Computed values

* Hf3NbCN2 (Imm2), (010) surface, 6.8 Å thick: vdW-DF-cx (remark: doubtful: it includes the strain energy of another functional's geometry) surface energy 1.92 J/m²
* Sr2Cu (I4/mcm), (101) surface, 10.3 Å thick: HSEsol (remark: doubtful: it includes the strain energy of another functional's geometry) surface energy 0.40 J/m²
* ilmenite NiTiO3 (R-3), (11-20) surface, 5.0 Å film: r2SCAN (remark: not the ground state) surface energy 1.52 J/m²
* DyAgSn (P63mc), (10-10) surface, 4.1 Å film: r2SCAN surface energy 1.11 J/m²